Computed values

HISS predicts that CoAl2 (I4/mmm) (remark: doubtful: differences from other cells or methods may come from unequal k-meshes, smearings or other settings) has an elastic stiffness coefficient c11 of 56.99 GPa, an elastic stiffness coefficient c12 of 331.4 GPa, an elastic stiffness coefficient c13 of 126.0 GPa, an elastic stiffness coefficient c33 of 239.2 GPa and an elastic stiffness coefficient c44 of 169.3 GPa.
MACE-MPA-0 (machine-learned potential) gives Mn₅C₃ (I4/mcm) (lattice parameters set to Mn₅B₃ values) (remark: doubtful: a control may not isolate what it is meant to, or may not be quite as described) an elastic stiffness coefficient c11 of 187.5 GPa, an elastic stiffness coefficient c12 of 21.68 GPa, an elastic stiffness coefficient c13 of 157.4 GPa, an elastic stiffness coefficient c33 of 191.3 GPa and an elastic stiffness coefficient c44 of 38.58 GPa.
HSE06 hybrid DFT predicts that Pd4SnSb (P4mm) (remark: doubtful: the cell is unstable against strain in DFT) has an elastic stiffness coefficient c11 of 135.7 GPa, an elastic stiffness coefficient c12 of 141.1 GPa, an elastic stiffness coefficient c13 of 113.8 GPa, an elastic stiffness coefficient c33 of 223.1 GPa and an elastic stiffness coefficient c44 of -123.2 GPa.
MACE-MPA-0 (machine-learned potential) predicts that Pb₂ZnS₃ (I4/mmm) has an elastic stiffness coefficient c11 of 55.45 GPa, an elastic stiffness coefficient c12 of 27.12 GPa, an elastic stiffness coefficient c13 of 3.11 GPa, an elastic stiffness coefficient c33 of 25.40 GPa and an elastic stiffness coefficient c44 of -3.67 GPa.
SevenNet-0 (machine-learned potential) gives V₄Mo₃Mn (P4/mmm) an elastic stiffness coefficient c11 of 315.7 GPa, an elastic stiffness coefficient c12 of 195.5 GPa, an elastic stiffness coefficient c13 of 197.4 GPa, an elastic stiffness coefficient c33 of 285.6 GPa and an elastic stiffness coefficient c44 of -3.76 GPa.
DFT (PBEsol) gives VSnO₂ (R3̄m) (remark: doubtful: the cell is unstable against strain in DFT) an elastic stiffness coefficient c11 of 139.0 GPa, an elastic stiffness coefficient c12 of 161.8 GPa, an elastic stiffness coefficient c13 of 81.28 GPa, an elastic stiffness coefficient c33 of 254.5 GPa and an elastic stiffness coefficient c44 of 23.31 GPa.
PET-OMat-S (machine-learned potential) predicts that Au₄Ge (I4̄2m) has an elastic stiffness coefficient c11 of 88.07 GPa, an elastic stiffness coefficient c12 of 80.10 GPa, an elastic stiffness coefficient c13 of 101.8 GPa, an elastic stiffness coefficient c33 of 179.2 GPa and an elastic stiffness coefficient c44 of 20.24 GPa.
MACE-MPA-0 (machine-learned potential) predicts that Pb₂Lu₂O₅ (P4/mmm) (remark: doubtful: the cell is unstable against strain in DFT) has an elastic stiffness coefficient c11 of 67.31 GPa, an elastic stiffness coefficient c12 of 231.0 GPa, an elastic stiffness coefficient c13 of 67.39 GPa, an elastic stiffness coefficient c33 of 113.5 GPa and an elastic stiffness coefficient c44 of 20.29 GPa.
EAM (force field) predicts that Pt2NiAuAl6 (P3m1) has an elastic stiffness coefficient c11 of 45.15 GPa, an elastic stiffness coefficient c12 of 97.91 GPa, an elastic stiffness coefficient c13 of 54.70 GPa, an elastic stiffness coefficient c33 of 121.9 GPa and an elastic stiffness coefficient c44 of 1.91 GPa.
SevenNet-0 (machine-learned potential) gives Au₂NiSn (R3m) an elastic stiffness coefficient c11 of 119.1 GPa, an elastic stiffness coefficient c12 of 105.7 GPa, an elastic stiffness coefficient c13 of 80.41 GPa, an elastic stiffness coefficient c33 of 84.63 GPa and an elastic stiffness coefficient c44 of 3.60 GPa.
PET-MAD-S 1.6 (machine-learned potential) predicts that Ga₂AlN₂Sb (P3m1) has an elastic stiffness coefficient c11 of 207.7 GPa, an elastic stiffness coefficient c12 of 91.48 GPa, an elastic stiffness coefficient c13 of 5.61 GPa, an elastic stiffness coefficient c33 of 119.2 GPa and an elastic stiffness coefficient c44 of -0.51 GPa.
MACE-MPA-0 (machine-learned potential) gives NaZnPbSb (F4̄3m) an elastic stiffness coefficient c11 of 31.34 GPa, an elastic stiffness coefficient c12 of 31.92 GPa and an elastic stiffness coefficient c44 of 5.71 GPa.
HSE06 hybrid DFT gives MoCu₃Te₄ (P4̄3m) (remark: doubtful: the cells may be in different spin or electronic states, so their differences needn't come from the stated change) an elastic stiffness coefficient c11 of 7.04 GPa and an elastic stiffness coefficient c12 of 29.40 GPa.
MACE-MPA-0 (machine-learned potential) predicts that Cs₂CuBiCl₆ (I4/mmm) (lattice parameters set to Cs₂CuAuCl₆ values) has an elastic stiffness coefficient c11 of 53.19 GPa, an elastic stiffness coefficient c12 of 27.44 GPa, an elastic stiffness coefficient c13 of 14.61 GPa, an elastic stiffness coefficient c33 of 20.10 GPa and an elastic stiffness coefficient c44 of 9.30 GPa.
r2SCAN meta-GGA predicts that Na₂Zn₂BiAs (P4̄m2) (remark: doubtful: the cell is unstable against strain in DFT) has an elastic stiffness coefficient c11 of 60.55 GPa, an elastic stiffness coefficient c12 of 35.31 GPa, an elastic stiffness coefficient c13 of 23.89 GPa, an elastic stiffness coefficient c33 of 73.94 GPa and an elastic stiffness coefficient c44 of -25.40 GPa.
PET-OMat-S (machine-learned potential) predicts that Fe₃CoPdNi (P4mm) has an elastic stiffness coefficient c11 of 132.2 GPa, an elastic stiffness coefficient c12 of 181.1 GPa, an elastic stiffness coefficient c13 of 120.7 GPa, an elastic stiffness coefficient c33 of 215.6 GPa and an elastic stiffness coefficient c44 of 88.70 GPa.
MACE-MPA-0 (machine-learned potential) gives Rb2CuVCl6 (P-3m1) an elastic stiffness coefficient c11 of 19.67 GPa, an elastic stiffness coefficient c12 of 18.02 GPa, an elastic stiffness coefficient c13 of 4.98 GPa, an elastic stiffness coefficient c33 of 35.57 GPa and an elastic stiffness coefficient c44 of -0.90 GPa.
r2SCAN meta-GGA predicts that TiIrCoPt (F4̄3m) (remark: doubtful: the cell is unstable against strain in DFT) has an elastic stiffness coefficient c11 of 169.6 GPa, an elastic stiffness coefficient c12 of 249.0 GPa and an elastic stiffness coefficient c44 of 56.44 GPa.
PET-MAD-S 1.6 (machine-learned potential) predicts that ordered Sn₀.₅Ge₁.₅C₅ (R3m) has an elastic stiffness coefficient c11 of 447.3 GPa, an elastic stiffness coefficient c12 of 112.2 GPa, an elastic stiffness coefficient c13 of 21.17 GPa, an elastic stiffness coefficient c33 of 252.4 GPa and an elastic stiffness coefficient c44 of -23.21 GPa.
PET-OMat-S (machine-learned potential) gives PdIrNi₂Ge₂ (P6̄m2) an elastic stiffness coefficient c11 of 73.32 GPa, an elastic stiffness coefficient c12 of 395.5 GPa, an elastic stiffness coefficient c13 of 108.7 GPa, an elastic stiffness coefficient c33 of 253.8 GPa and an elastic stiffness coefficient c44 of 12.89 GPa.
MACE-MPA-0 (machine-learned potential) predicts that SrPd₄O₈ (R3̄m) has an elastic stiffness coefficient c11 of 118.7 GPa, an elastic stiffness coefficient c12 of 156.9 GPa, an elastic stiffness coefficient c13 of 59.26 GPa, an elastic stiffness coefficient c33 of 86.59 GPa and an elastic stiffness coefficient c44 of 5.90 GPa.
PET-OMAD-S (machine-learned potential) predicts that Zn2Sn4Se5Te (P3m1) has an elastic stiffness coefficient c11 of 34.82 GPa, an elastic stiffness coefficient c12 of 64.15 GPa, an elastic stiffness coefficient c13 of 29.52 GPa, an elastic stiffness coefficient c33 of 55.96 GPa and an elastic stiffness coefficient c44 of -33.46 GPa.
SevenNet-l3i5 (machine-learned potential) gives AlHf₂NbO₈ (I4̄m2) an elastic stiffness coefficient c11 of 300.0 GPa, an elastic stiffness coefficient c12 of 128.4 GPa, an elastic stiffness coefficient c13 of 122.4 GPa, an elastic stiffness coefficient c33 of 349.2 GPa and an elastic stiffness coefficient c44 of -32.61 GPa.
r2SCAN meta-GGA gives InScB₂N₄ (I4̄2m) (lattice parameters set to InGaB₂N₄ values) an elastic stiffness coefficient c11 of 348.8 GPa, an elastic stiffness coefficient c12 of 198.0 GPa, an elastic stiffness coefficient c13 of 237.9 GPa, an elastic stiffness coefficient c33 of 495.4 GPa and an elastic stiffness coefficient c44 of -18.85 GPa.
PET-OMat-S (machine-learned potential) gives PbZn4Se5 (I-4m2) an elastic stiffness coefficient c11 of 77.74 GPa, an elastic stiffness coefficient c12 of 22.95 GPa, an elastic stiffness coefficient c13 of 41.17 GPa, an elastic stiffness coefficient c33 of 74.92 GPa and an elastic stiffness coefficient c44 of -253.6 GPa.
MACE-MPA-0 (machine-learned potential) gives ThCu2As2 (P-3m1) (on the lattice of ThCu2P2) an elastic stiffness coefficient c11 of 199.2 GPa, an elastic stiffness coefficient c12 of 105.0 GPa, an elastic stiffness coefficient c13 of 112.5 GPa, an elastic stiffness coefficient c33 of 232.3 GPa and an elastic stiffness coefficient c44 of -21.62 GPa.
PET-OMat-S (machine-learned potential) gives Fe₄ZnGa₃ (R3̄m) an elastic stiffness coefficient c11 of 220.9 GPa, an elastic stiffness coefficient c12 of 85.25 GPa, an elastic stiffness coefficient c13 of 49.10 GPa, an elastic stiffness coefficient c33 of 258.6 GPa and an elastic stiffness coefficient c44 of 32.77 GPa.
EAM (force field) predicts that WFe₅ (P6̄2m) has an elastic stiffness coefficient c11 of 58.58 GPa, an elastic stiffness coefficient c12 of 304.5 GPa, an elastic stiffness coefficient c13 of 55.30 GPa, an elastic stiffness coefficient c33 of 227.6 GPa and an elastic stiffness coefficient c44 of 13.85 GPa.
SevenNet-l3i5 (machine-learned potential) predicts that AgCo2SbTe4 (I-42m) has an elastic stiffness coefficient c11 of 46.37 GPa, an elastic stiffness coefficient c12 of 37.94 GPa, an elastic stiffness coefficient c13 of 45.30 GPa, an elastic stiffness coefficient c33 of 63.04 GPa and an elastic stiffness coefficient c44 of -36.14 GPa.
PET-OMat-S (machine-learned potential) gives PtNi (P213) (remark: doubtful: the cell is unstable against strain in DFT) an elastic stiffness coefficient c11 of 95.74 GPa, an elastic stiffness coefficient c12 of 262.2 GPa and an elastic stiffness coefficient c44 of -33.31 GPa.
DFT (PBEsol) gives Na₂SrSiSe₄ (I4̄2m) (remark: doubtful: the cell is unstable against strain in DFT) an elastic stiffness coefficient c11 of 55.47 GPa, an elastic stiffness coefficient c12 of 13.16 GPa, an elastic stiffness coefficient c13 of 16.89 GPa, an elastic stiffness coefficient c33 of 52.31 GPa and an elastic stiffness coefficient c44 of 8.84 GPa.
PET-OMat-S (machine-learned potential) gives WTlF6 (R-3) an elastic stiffness coefficient c11 of 0.71 GPa, an elastic stiffness coefficient c12 of 0.69 GPa, an elastic stiffness coefficient c13 of 0.85 GPa, an elastic stiffness coefficient c33 of 3.99 GPa and an elastic stiffness coefficient c44 of -3.18 GPa.